DFT results

Crystal	Symmetry	Case	Functional	Ionization potential [eV]
4H-Ge (0001)	P6$_{3}$/mmc	H-terminated 6.7 Å slab	r2SCAN	4.7